DFT results

AlBN₂ (space group #25), P = 1.5 GPa | LDA (remark: doubtful) | m_h* (harmonic average over directions) 1.082 mₑ
WMo₃Te₈ (space group #25) | rev-vdW-DF2 (remark: doubtful) | m_h* (harmonic average over directions) 1.532 mₑ